NiCoO2 [R-3m], transition: Curie; r²SCAN linear response, Monte Carlo; Curie temperature from linear response: 452 K
MnAs2 [Pnnm], transition: Curie; PBE linear response, Monte Carlo; Curie temperature from linear response: 84 K
Al1 Fe1 Rh2 [Fm-3m], transition: Curie; PBE linear response, Monte Carlo; Curie temperature from linear response: 583 K